Calculated properties

compound & space group & case & method & result \\
\hline
NaTlBa2Br6 & R3 & - & SOGGA11-X & computed smallest direct gap 6.392 eV \\
AlBaGaS$_{4}$ & P4/nbm & - & r2SCAN & static dielectric constant 8.0 \\
Ag$_{8}$Al & I4/mmm & -3% equibiaxial strain in (110) & HSE06 & volume 17.1 Å³/atom \\
AgBr$_{6}$Cs$_{2}$Y & Fm$\bar{3}$m & - & MACE-MPA-0 (machine-learned potential) & volume 37.2 Å³/atom \\